Simulation summary

PO(OMe)3 adsorbed on bare Cu(111) (undissociated, 1.14 molecules/nm²) was studied in rev-vdW-DF2, where its shortest bond from adsorbate O to surface Cu equals 2.13 Å.